Simulation summary

The initial uptake of tricarbonyl(trimethylenemethane)ruthenium with no inhibitor on Si0.5Ge0.5(100)-(2×1), with one H on each dimer atom versus amorphous SiO2 with 4.1 OH per nm² (P_prec = 10 Pa) was studied in transition-state theory on r2SCAN+rVV10 (no better than guessing on published processes) (remark: this method missed its lab check on sticking probabilities; first steps on ideal surfaces, not a film's selectivity; one patch of a glass that a learned potential made; the limits are for a further step that takes 1 s or no time; the reference surface relaxed to a lower form; the slab has a lower form; this approach missed its lab check on selectivity; uptake on H-terminated SiGe is rough), where its lower limit of the log10 uptake rate ratio (H-terminated SiGe to SiO2) at 250 °C equals -7.9, its lower limit of the log10 uptake rate ratio (H-terminated SiGe to SiO2) at 350 °C equals -6.5, its log10 uptake rate ratio (H-terminated SiGe over SiO2, 250 °C, upper bound) equals -6.4 and its log10 uptake rate ratio (H-terminated SiGe over SiO2, 350 °C, upper bound) equals -3.2.
Within r²SCAN, amorphous indium gallium zinc oxide (In:Ga:Zn = 1:3:2 in atomic ratio) with interstitial hydrogen (sample #6, 168 atoms) (remark: a learned potential made the glass; the activation energy is too high, to judge by measurements) is found to have a long-range migration barrier from the lowest-energy site, charge state +1 of 1.24 eV.
Within r²SCAN, an In atom (bonded to 5 O; 3.79 Å from the defect) at an O vacancy holding one H (charge -1; as H on metal; the missing O was bonded to 3 In; nearest metals In at 2.1 Å, In at 2.2 Å, In at 2.4 Å, Ga at 2.9 Å and In at 3.5 Å) in a-In–Ga–Zn–O with cation ratio In:Ga:Zn = 10:1:1 (remark: such values missed their lab check, which had only other elements; a learned potential made the glass; it may ionize in a larger cell; metals trap two of the electrons, and in HSE06 such forms are almost never as stable as charge +1; includes a lasting rearrangement of the glass) is found to have a ¹¹⁵In NMR quadrupolar coupling parameter C_Q of 223 MHz and a quadrupole asymmetry parameter η of 0.48.
the Σ13 (31-40)[0001] symmetric tilt grain boundary in hcp Os was studied in GGA-PBEsol (remark: not checked against measurements), where its separation work equals 6.31 J m⁻².
the gas-phase reaction TiF4(NCMe) → TiF4 + MeCN (NCMe: acetonitrile) was studied in ωB97M-V//PBE0-D3(BJ) (remark: not checked against measurements), where its reaction enthalpy for bond cleavage at 298 K equals 47.5 kJ/mol, its Gibbs free energy change of the reaction at 298 K and 1 bar equals 10 kJ/mol, its Gibbs free energy change of the reaction at 500 K and 1 bar equals -19 kJ/mol and its Gibbs free energy change of the reaction at 700 K and 1 bar equals -47 kJ/mol.
SiF2 on an a-SiO2 surface with an OH density of 4.1 nm⁻² (coverage 0.69 per nm², reacted: its Si on 1 O and 1 Si, inserted into a surface bond, and in the surface 1 Si-O bond opened) was studied in RPBE-D3//r2SCAN+rVV10 (remark: the same calculation in r2SCAN+rVV10 missed its lab check; one small patch, and a learned potential made the glass; the surface is metastable, as it has a lower form; other products may be lower), where its energy change on reactive adsorption of the gas-phase molecule (negative if exothermic) equals -1.40 eV.
Within HSE06, Pt on Ga's site in wurtzite GaN (space group P63mc) (charge 0, spin 3/2, about C3v symmetry, nucleus: N with 3 Ga at 1.93 to 1.94 Å and 1 Pt at 2.10 Å, 2.1 Å from the atom with the most spin, mean of 4 alike) is found to have a ¹⁴N A-tensor eigenvalue of smallest magnitude of 7.01 MHz, a ¹⁴N A-tensor eigenvalue of intermediate magnitude of 7.33 MHz, a largest-magnitude principal component of the nitrogen-14 hyperfine interaction of 16.9 MHz and a part of the ¹⁴N hyperfine constant a_iso due to core-electron spin polarization of -4.70 MHz.
ZnCl2 adsorbed on the Co(0001) surface was studied in detailed balance with unit sticking on optB88-vdW//rev-vdW-DF2 (remark: the same calculation in rev-vdW-DF2 missed its lab check on binding energies; some starts fell apart, so it may be short-lived), where its desorption rate constant at 200 °C, log10(k/s⁻¹) equals -1.4, its desorption rate constant at 300 °C, log10(k/s⁻¹) equals 1.4 and its desorption rate constant at 400 °C, log10(k/s⁻¹) equals 3.4.
the reaction TiHCl3* → TiCl3* + H* on Al-terminated Al3Ti(110) was studied in harmonic transition-state theory on rev-vdW-DF2 (remark: this method missed its lab check on barriers), where its log10(k_f/s⁻¹) at 200 °C equals 6.2, its log10(k_f/s⁻¹) at 300 °C equals 7.6, its log10(k_f/s⁻¹) at 400 °C equals 8.5 and its log₁₀(k_−1/s⁻¹), reverse step, per site with θ = 1 for each reacting adsorbate, T = 300 °C equals 10.3.
an N vacancy near the interface of Si3N4 on Si(111) (2.9 Å into the amorphous Si3N4 from interface 2, at a site bonded to 3 Si) was studied in HSE06 (remark: one site in one model; includes a wider rearrangement of the stack; this method missed its lab check; includes rebonding), where its mass-weighted structural difference between the equilibrium geometries in charge states +1 and -1 equals 17.3 amu^½ Å.
the process e⁻ + CoF(OH) → CoF + OH⁻ (dissociative attachment, gas phase) was studied in ωB97M-V//ωB97X-D3(BJ) (remark: not checked against measurements; a ground state's spin is unsure; spin-contaminated), where its minimum energy thermochemically required for the reaction at 0 K equals 2.51 eV.
A Ga atom (neighbours O at 1.84, 1.85 and 1.89 Å; H at 1.59 Å; nearest metal In at 2.99 Å; 1.59 Å from the defect) at an O vacancy holding one H (charge +1; as H on metal; the missing O was bonded to 3 In and 1 Ga; nearest metals Ga at 1.8 Å, In at 2.3 Å, In at 2.4 Å, In at 2.8 Å and In at 3.7 Å) in In-Ga-O in the amorphous phase (In:Ga at. ratio 3:1) was studied in LAK on r2SCAN geometries (remark: such values missed their lab check; a learned potential made the glass), where its ⁷¹Ga quadrupole coupling C_Q (eQV_zz/h) equals 21.7 MHz and its quadrupole asymmetry parameter η equals 0.78.
Within r2SCAN+rVV10//rev-vdW-DF2, gaseous Ga2Br6 in the saturated vapor over solid Ga2Br6 (molecular solid, P21/c, 2 f.u. per primitive cell) (remark: the same calculation in rev-vdW-DF2 missed its lab check on differences between like compounds; melting and decomposition are ignored; a very soft mode may overstate the entropy and pressure) is found to have a vapour-phase mole fraction at the temperature where the vapour pressure reaches 1 Torr of 0.95.
Substitutional arsenic in diamond cubic Si (q = +1, n_def = 1 × 10²⁰ cm⁻³, no scattering by free carriers) was studied in r2SCAN + T-matrix and Boltzmann transport (remark: this method missed its lab check on dopants that give free carriers), where its mean inverse phonon lifetime at 1 THz from the defect mass difference alone equals 0.080 ns⁻¹, its mean inverse phonon lifetime at 1.5 THz from the defect mass difference alone equals 0.49 ns⁻¹, its mean inverse phonon lifetime at 2 THz from the defect mass difference alone equals 2.1 ns⁻¹, its mean inverse phonon lifetime at 3 THz from the defect mass difference alone equals 42 ns⁻¹, its mean inverse phonon lifetime at 4 THz from the defect mass difference alone equals 84 ns⁻¹ and its mean inverse phonon lifetime at 6 THz from the defect mass difference alone equals 40 ns⁻¹.
IrSi in amorphous form (generated by melt quenching) was studied in r2SCAN on PBEsol geometries (remark: a learned potential made the glass), where its electronic DOS N(ε_F) per atom equals 0.25 states/(eV atom) and its energy above the Pnma crystal equals 0.273 eV/atom.
Within r2SCAN on r2SCAN+rVV10 geometries, a C atom (in C10H9Ru; bonded to H, 2 C and Ru, and to Ru of the surface; one of 2 alike) of the adsorbed product of the step RuCp2 → C10H9Ru* + H* (RuCp2 dissociates at a C-H bond of a ring) on clean Ru(0001) (adsorbed at a surface density of 0.99 × 10¹⁴ per cm²) (remark: the product may have lower forms) is found to have a Q_Bader of C (ground state) of -0.22 e, an atoms-in-molecules (AIM) charge on C with the core vacancy present and its charge counted of -1.22 e and a Bader electron gain ΔN of the adsorbate in response to core ionization (overestimates the transferred charge) of 0.65.
Within ωB97M-V//ωB97X-D3(BJ), gaseous Os(OH)4 (name: tetrahydroxoosmium) (remark: a ground state's spin is unsure) is found to have a contribution of osmium 5d atomic orbitals to the molecular orbital that loses an electron on vertical ionization of 56 %, a contribution of oxygen 2p atomic orbitals to the molecular orbital that loses an electron on vertical ionization of 43 % and a root-mean-square (RMS) radius of the orbital from which the electron is removed in vertical ionization of 1.6 Å.
Within ωB97M-V//ωB97X-D3(BJ), the gas-phase dissociative electron attachment e⁻ + GaCl(NMe2)2 → Ga(NMe2)2 + Cl⁻ (remark: not checked against measurements) is found to have a minimum energy thermochemically required for the reaction at 0 K of 0.99 eV.
Within optB88-vdW//rev-vdW-DF2, *AlH2I → *AlH2 + *I on the Al/Ni-terminated NiAl(110) facet (remark: the same calculation in rev-vdW-DF2 missed its lab check) is found to have a forward barrier E_a,fwd, referenced to the adsorbed reactant of 0.08 eV and a transition-state energy referenced to the vapour-phase reactant of -1.92 eV.
rutile TiO2 with 1 Pb for Ti and 1 O vacancy in 16 formula units (lowest arrangement found, stress-free, space group Cm, the ideal rutile cell's axes a ≤ b) was studied in r2SCAN+rVV10 (remark: not checked against measurements; the rutile cell is partly reconstructed; the rutile cell can't hold a distortion that may lower it), where its cell length a equals 4.627 Å, its lattice parameter b equals 4.627 Å, its unit cell parameter c equals 2.963 Å, its V_cell/Z equals 31.71 Å^3 and its greatest deviation of any interaxial angle from 90° equals 1.1 deg.
Within HISS, an O vacancy with added N near the interface of amorphous Al2O3 on amorphous InGaZnO4 (6.4 Å into the amorphous InGaZnO4 from interface 1) (remark: one site in one model; includes a wider rearrangement of the stack; the same calculation in HSE06 missed its lab check) is found to have a (+3/+2) charge transition level above the VBM of amorphous InGaZnO4 of 2.51 eV.
2H-WSe2 (P63/mmc) substitutionally doped with niobium to 6.7×10²⁰ cm⁻³ (4.17% of the tungsten sites) (bulk layered material, neutral dopants in a periodic supercell, r2SCAN+rVV10 lattice constants of the pristine host) was studied in r2SCAN+rVV10 (remark: not checked against measurements; rough, as the carriers share unlike valleys), where its mean normal strain (ε_xx + ε_yy + ε_zz)/3 on freeing the cell equals -0.006 %, its relative c-axis expansion expected on cell optimization equals -0.605 %, its lattice strain ε_⊥c for an unconstrained cell equals 0.293 %, its ratio of linear lattice strain to dopant concentration, ε/N equals -0.09 Å^3 and its computed band gap change due to dopant-induced lattice strain alone equals -0.032 eV.
Within PBEsol on r2SCAN geometries, interstitially incorporated Pd in amorphous Ta50Si20N30 (inserted into the largest voids, then relaxed, average over sites) (remark: the same calculation in r2SCAN missed its lab check; a learned potential made the glass; the glass settled further at some sites; single hops understate the barrier to diffusion) is found to have an activation energy of the lowest-barrier elementary jump of 1.55 eV and a transition-state solution energy for the easiest hop, relative to bulk palladium of 1.29 eV.
Within r2SCAN+rVV10, the reaction WCl5 → WCl4* + Cl* (dissociative adsorption) on clean Rh(111) (0.99 nm² slab cell) (remark: r2SCAN+rVV10's magnetism here may be an artefact) is found to have a TS bond length of the W–Cl bond that is cleaved of 3.16 Å and a lower bound on the imaginary frequency of the transition state of 93 cm-1.